First-principles data

- TiNiAs2 (#62): DFT (r2SCAN) interband ε_2 at 3 eV 17, interband ε_2 at 5 eV 12
- Er3Pd7P4 (#12): DFT (r2SCAN) interband ε_2 at 3 eV 12, interband ε_2 at 5 eV 7.0